Simulation summary

With PBEsol + defect scattering theory, we obtain for the point defect Alᵢ in CaAl₂ [No. 227] (remark: not checked against measurements; a host atom left its site as it relaxed) a residual resistivity increase per at.% of defects, dilute limit of 12.5 μΩ cm per at.%.
With r²SCAN + defect scattering theory, we obtain for the point defect Ag_Al in Al₂Cu [No. 140] (remark: not checked against measurements) a direction-averaged residual resistivity per atomic percent in the dilute limit of 4.07 μΩ cm per at.%, a specific residual resistivity along the a axis (dilute limit) of 4.28 μΩ cm per at.% and a Δρ_0,c per at.% in the dilute limit of 3.66 μΩ cm per at.%.